Calculated properties

formula  case  method  distance from the Zn solute to the nearest Al atom [angstrom]  distance from the Zn solute to the nearest Ru atom [angstrom]  QTAIM charge of the Zn solute [e]  V_Voronoi of the Zn solute [Å3]
Al-substituting Zn at the [001] symmetric tilt Σ5 (310) grain boundary in CsCl-type RuAl  ground-state solute position, one solute per 0.84 nm² of boundary  DFT-r2SCAN  2.53  2.54  0.11  15.4